Be1 Cd1 O2 (space group I-42d, No. 122); DFT (r2SCAN); mean Cd Bader volume: 14.5 Å^3; mean Be Bader volume: 1.4 Å^3; mean O Bader volume: 12.8 Å^3
Ca6 N1 Se1 Sn2 (space group Fm-3m, No. 225); r2SCAN+rVV10; elastic stiffness C11: 96.5 GPa; elastic stiffness C12: 24.5 GPa; elastic stiffness C44: 27.1 GPa